Calculated properties

calcite-type CMgO3, N(O), 1-in-18 replacement by MACE-MPA-0+D3(BJ) (machine-learned potential) → substitution energy 4.72 eV
TiTaCN (space group R3m), Bi substituting for Ti, 1 in 13 by optB86b-vdW (remark: doubtful: it includes the strain energy of another functional's geometry) → substitution energy 8.49 eV
edgarbaileyite (Hg6O7Si2), Pb(Hg) (site 2 of 2), 1-in-12 replacement by PET-OMat-S (machine-learned potential) → substitution energy -0.24 eV
B2 LiPd, Pt(Pd), 1-in-16 replacement by DFT-r2SCAN (remark: doubtful: it includes the strain energy of another functional's geometry) → substitution energy -0.25 eV
orthorhombic BaBr2 (space group Pnma), I substituting for Br (3-fold site), 1 in 16 by SevenNet-0+D3(BJ) (machine-learned potential) → substitution energy 0.48 eV
CN2Nb2Zr (space group C2/m), Hf(Zr), 1-in-5 replacement by DFT (LDA) (remark: doubtful: it includes the strain energy of another functional's geometry) → substitution energy -0.11 eV
Ga4O8Sn (space group C2/m), Pb(Ga) (4-fold site), 1-in-8 replacement by PBE+D3 (remark: doubtful: it includes the strain energy of another functional's geometry) → substitution energy 3.41 eV
AlInO6Sc2 (space group R3), Ti(Al), 1-in-4 replacement by DFT (LDA) → substitution energy 0.77 eV
ordered MgS0.5Se0.5 (space group R3m), Sb(Mg) (next to 3 S and 1 Se), 1-in-14 replacement by DFT-PBEsol → substitution energy 3.81 eV
ordered Ge0.3Si0.7 (space group Cm), Sb(Ge) (site 1 of 3), 1-in-9 replacement by DFT (LDA) (remark: doubtful: it includes the strain energy of another functional's geometry) → substitution energy 0.91 eV
TiNbCuAl5 (space group P4/mmm), Hf substituting for Nb, 1 in 4 by DFT-r2SCAN → substitution energy 0.24 eV
Ge3Si3N8 (space group R3), Bi substituting for Si, 1 in 6 by PET-OMat-S (machine-learned potential) → substitution energy 5.81 eV
AlAs3Ga2 (space group I-4m2), Ge(Al), 1-in-5 replacement by PET-MAD-S 1.6 (machine-learned potential) → substitution energy 1.33 eV
ordered PtS0.5Se1.5 (space group P3m1), Te(Se) (site 1 of 3), 1-in-12 replacement by PBE+D3(BJ) → substitution energy 0.21 eV
BaClK3Se2 (space group P4/mmm), S(Cl), 1-in-4 replacement by PET-MAD-S 1.6 (machine-learned potential) → substitution energy 1.80 eV
ordered AlSe0.625S0.375 (space group Pm), Sn(Al) (site 7 of 8), 1-in-16 replacement by PBE+D3(BJ) (remark: doubtful) → substitution energy 1.41 eV
ordered Sn0.2Si0.3Ge0.5 (space group Cm), B(Si) (site 2 of 3), 1-in-9 replacement by DFT-PBE (remark: doubtful) → substitution energy 1.08 eV
B2NP (space group Cm), C(N) (site 2 of 3), 1-in-6 replacement by DFT-PBE → substitution energy 1.08 eV
GeS, Cl(S) in a sheet, 1-in-16 replacement by DFT-PBE → substitution energy 0.60 eV
rock salt PbTe, Sb(Te), 1-in-16 replacement by TPSS → substitution energy 1.50 eV
ordered Ga0.75Al0.25As (space group Pmm2), Ge(Al), 1-in-4 replacement by PET-OMat-S (machine-learned potential) → substitution energy 1.25 eV
Hf2S6Zr (space group P-3m1), As(S) (site 1 of 3), 1-in-24 replacement by vdW-DF-C09 (remark: doubtful: it includes the strain energy of another functional's geometry) → substitution energy 2.87 eV
C2TaY (space group R-3m), B(C), 1-in-14 replacement by DFT-PBE → substitution energy 0.99 eV
S4SnSr2 (space group Ama2), Pb(Sn), 1-in-4 replacement by DFT-r2SCAN → substitution energy 1.24 eV
Ge2N4Si (space group Pm), In(Ge) (site 3 of 4), 1-in-12 replacement by DFT-r2SCAN (remark: doubtful: it includes the strain energy of another functional's geometry) → substitution energy 2.91 eV
orthorhombic PtSi (space group Pnma), Pd substituting for Pt, 1 in 16 by DFT-r2SCAN → substitution energy 0.27 eV
ordered Si0.5Ge0.5 (space group P1), Al(Si) (site 3 of 4), 1-in-16 replacement by PET-OMat-S (machine-learned potential) → substitution energy 0.55 eV
HfS8Sn2Ti (space group P1), Bi(Sn) (site 2 of 2), 1-in-4 replacement by optB88-vdW → substitution energy 0.58 eV
CNb2 (space group P-3m1), Ta(Nb), 1-in-18 replacement by DFT-PBE → substitution energy -0.15 eV
ordered Si1.25Ge1.75N4 (space group P1), C(N) (site 10 of 16), 1-in-16 replacement by DFT-r2SCAN (remark: doubtful: it includes the strain energy of another functional's geometry) → substitution energy 3.00 eV
AlB4Mg (space group Immm), Cd(Al), 1-in-4 replacement by DFT (LDA) (remark: doubtful: it includes the strain energy of another functional's geometry) → substitution energy 2.37 eV
La3SbSi3 (space group P-6m2), Sn(Sb), 1-in-4 replacement by DFT-PBEsol (remark: doubtful: it includes the strain energy of another functional's geometry) → substitution energy 0.14 eV